DFT results

r²SCAN+rVV10 predicts that the etch step (*Ge)2(*GeF)GeF + MeOH(g) → (*Ge)2(*GeF)Ge(OCH3) + HF(g) (MeOH replacing F) on dimerized Ge(100)-(2×1) with one terminal Ge-F bond per dimer atom (simulation cell of 1.28 nm²) has a Ge-O distance at the transition state (a bond that the reaction forms) of 1.94 Å, a F-H distance at the transition state (a bond that the reaction forms) of 1.51 Å, a scissile O–H bond length in the transition structure of 1.03 Å and a scissile Ge–F bond length in the transition structure of 2.25 Å.
PBEsol on HSE06 geometries predicts that a substitutional tungsten impurity at the zirconium site in m-zirconia (charge -1, spin 3/2, about C1 symmetry, nucleus: O with 2 Zr at 2.04 to 2.13 Å and 1 W at 2.12 Å, 2.12 Å from the atom with the most spin) has an isotropic ¹⁷O HFCC of 2.21 MHz, an A_dip(¹⁷O) (A∥ = A_iso + 2A_dip) of 1.14 MHz, a ¹⁷O CQ of -2.20 MHz and a Voronoi spin population of the atom of 0.085 electrons.
optB88-vdW//rev-vdW-DF2 gives an adlayer of AlF on the Al-terminated (10-11) surface of Ni2Al3 (in-plane cell area 1.21 nm²) (remark: not checked against measurements) a mean energy of adsorption per adsorbed species at 0.8 nm⁻² (more negative = stronger binding, zero = unbound) of -2.00 eV, a mean energy of adsorption per adsorbed species at 8.3 nm⁻² (more negative = stronger binding, zero = unbound) of -1.97 eV, a mean energy of adsorption per adsorbed species at 10.8 nm⁻² (more negative = stronger binding, zero = unbound) of -1.89 eV, a mean energy of adsorption per adsorbed species at 11.6 nm⁻² (more negative = stronger binding, zero = unbound) of -1.85 eV and a mean energy of adsorption per adsorbed species at 12.4 nm⁻² (more negative = stronger binding, zero = unbound) of -1.77 eV.
r²SCAN with a full core hole predicts that an O atom (neighbours Ga at 1.79 Å (which has 4 O), In at 2.15 Å (6 O), In at 2.16 Å (6 O); 3.67 Å from the defect) at an O vacancy (charge 0; the missing O was bonded to 1 In and 2 Zn; nearest metals In at 1.2 Å, Zn at 2.3 Å, Zn at 2.4 Å, In at 3.0 Å and Zn at 3.1 Å) in amorphous In-Ga-Zn oxide (In:Ga:Zn = 2:1:3) (1 eV broadening, energy scale calibrated to ZnO's measured peak) (remark: not checked against measurements; a learned potential made the glass; includes a lasting rearrangement of the glass) has an O K-edge XAS peak cross-section (1st of 3 peaks) of 0.98 Mb, an O K-edge absorption cross section at the 2nd of 3 peaks of 0.77 Mb and an O K-edge XANES peak cross-section (peak 3 of 3) of 0.81 Mb.
optB88-vdW//rev-vdW-DF2 gives the reaction OH* → H* + O* on Hf/N-terminated HfN(100) (remark: not checked against measurements) a reaction energy at infinite separation of the adsorbed species of 0.02 eV.
r²SCAN+rVV10 predicts that a Ruddlesden-Popper Sr5Ti4O13 supercell (2 f.u.) in which Sn replaces 2 of the Ti atoms (lowest arrangement found, stress-free, space group Aea2) (remark: not checked against measurements; its symmetry isn't settled) has an effective co-ordination number of titanium of 6, a maximum displacement d_max of Ti from its ideal site of 0.13 Å, a mean Sn–X distance (X = bonded atom) of 2.035 Å, a shortest Sn bond length of 2.017 Å, an effective co-ordination number of tin of 6 and a maximum displacement d_max of Sn from its ideal site of 0.01 Å.
r²SCAN+rVV10 predicts that β-Si3N4(0001) (6.0 OH/nm², 6.0 NH/nm²) after Br substitution of 6.0 OH/nm² (surface area of 1.50 nm² per cell) (remark: the starting surface has a lower form) has a total number of ruptured back bonds in the cell of 0.
r²SCAN on HSE06 geometries gives Ti on Hf's site next to interstitial O in monoclinic HfO2 (P21/c) (charge +1, spin 1/2, about C1 symmetry, nucleus: O with 1 O at 1.36 Å and 3 Hf at 2.17 to 2.75 Å, part of the defect and with the most spin) (remark: the sign means little, as η is near 1) a ¹⁷O CQ of 13.4 MHz.
r²SCAN+rVV10//rev-vdW-DF2 predicts that the reaction ZrCp2Cl2* + H* → ZrCp2Cl* + HCl* on Si-terminated ZrSi2(021) (axes c < a < b) (remark: this method puts whole depositions too far uphill) has a reaction energy at infinite separation of the adsorbed species of 1.76 eV.
DFT (r2SCAN) predicts that an O atom (bonded to 1 In, 1 Ga and 2 Zn; 2.79 Å from the defect) at an O vacancy holding one H (charge -1; as H on metal; the missing O was bonded to 1 In, 1 Ga and 1 Zn; nearest metals Zn at 1.7 Å, In at 2.0 Å, Ga at 2.6 Å, Ga at 3.4 Å and Ga at 3.6 Å) in amorphous InGaZnO4 quenched at 3 K/ps (remark: such values missed their lab check; a learned potential made the glass; metals trap two of the electrons, and in HSE06 such forms are almost never as stable as charge +1) has a nuclear quadrupole coupling constant C_Q of ¹⁷O of 1.61 MHz and an asymmetry parameter η of the electric field gradient tensor of 0.74.
r²SCAN+rVV10 predicts that F-covered Nb(110) at a coverage of 4.3 F atoms/nm², starting from the clean surface (surface area of 0.92 nm² per cell) has a mean QTAIM (Bader) atomic charge in the starting surface, surface Nb subsequently bonded to 1 added F of -0.10 e, a mean atoms-in-molecules (AIM) Bader charge after the modification for surface Nb having 1 added F in its coordination shell of 0.16 e, a ⟨d(Nb–Nb)⟩ of the intact back bonds before modification for surface Nb bonded to 1 of the added F atoms of 2.827 Å and a mean Nb–Nb back-bond length after modification, intact back bonds of surface Nb bonded to 1 added F of 2.839 Å.
DFT (r2SCAN) predicts that Ge_i in amorphous ZrO2 (in charge state +4, mean value across supercells) (remark: not checked against measurements; a learned potential made the glass; a lower path may be missing; a saddle is unconfirmed) has a barrier to diffuse 10 Å from its lowest-energy site of 4.11 eV.